Task: estimate the DD-RSH-CAM result for Ta replacing Mg (TaMg) in sellaite (MgF2).
Answer: minimum Ta–F interatomic distance in charge state 0 2.16 Å, tantalum displacement from the lattice site in the 0 charge state 0.01 Å, minimum Ta–F interatomic distance in charge state -1 2.07 Å and tantalum displacement from the lattice site in the -1 charge state 0.21 Å